First-principles data

When KSbO2 in Pbcm, orthorhombic (gap: G0W0) is calculated with G₀W₀@r2SCAN, the calculated smallest direct gap from G₀W₀, neglecting the electron–hole interaction is 4.69 eV.